We ran DFT-r2SCAN on NbCsNa2O4 (space group I-42m) and found that its mean atomic volume is 17.9 Å³/atom.

When Pb6S5 (space group C2/m) (+1% biaxial strain in the (001) plane) is calculated with DFT-PBEsol, the lowest zone-centre optic mode frequency (negative when imaginary) is 28.48 1/cm.

When Pt2BaB2C (space group I4/mmm) is calculated with r2SCAN+rVV10, the formation energy from the elements is -0.46 eV atom⁻¹.

When Cr2TiSiC4 (space group P3m1) is calculated with optPBE-vdW (remark: doubtful: the average over energy may be far from the value at the Fermi level itself, and can even change the other way), the DOS near E_F (about ±0.2 eV) is 0.388 states/eV per atom.

When ZnRhLaGe2 (space group I-4m2) is calculated with rSCAN, the DOS near E_F (about ±0.2 eV) is 0.495 states/eV per atom.

We ran optB86b-vdW on Zr5C2N3 (space group P-6m2) and found that its formation energy from the elements is -1.07 eV atom⁻¹.

We ran DFT (LDA) on AlInGa2O6 (space group Cm) (remark: doubtful) and found that its hole effective mass (harmonic mean over directions) is 1.513 m0.

We ran evGW0@r2SCAN on Zn4As2IBr (space group I-4) (+1.6% biaxial strain in the (100) plane, other dimensions held) and found that its calculated smallest direct gap is 2.414 eV.

We ran DFT-r2SCAN on Al2BaS4 (space group Cccm) and found that its electron effective mass m* is 0.69 m0.

We ran CAM-B3LYP on SrRbH2F (space group P4/mmm) and found that its elastic constant C33 is 97.37 GPa, its elastic constant C44 is 13.37 GPa, its Poisson's ratio (Hill) is 0.234, its v_L (polycrystal) is 4.077 km s⁻¹, its transverse wave speed c_T in a polycrystalline solid is 2.402 km s⁻¹ and its Debye characteristic temperature from elastic data is 283.1 K.

We ran vdW-DF3-opt1 on Sc3YP4 (space group Pm-3m) and found that its Debye characteristic temperature from elastic data is 515.0 K.

We ran DFT-HSE06 on NiPt2Co (space group P2/m) and found that its DOS near E_F (about ±0.2 eV) is 0.284 states/eV per atom, its spin polarization near the Fermi level is -3.28 % and its maximum local spin moment is 2.257 μB.

When Zn7Hf (space group Fm-3m) is calculated with DFT-PBEsol, the K_0 is 93 GPa.

When Ta4As5P3 (space group P1) is calculated with rev-vdW-DF2 (remark: doubtful: it includes the strain energy of another functional's geometry), the mixing energy relative to TaP2 and TaAs2 in the C2/m structure is 16.40 meV atom⁻¹.

We ran optB86b-vdW on W4Ti (space group P-1) and found that its calculated VBM–CBM gap is 0.00 eV.

We ran DFT-HSE06 on ordered Sn0.2Si0.8 (space group I-4m2) and found that its lowest zone-centre optic mode frequency (negative when imaginary) is 65.45 1/cm.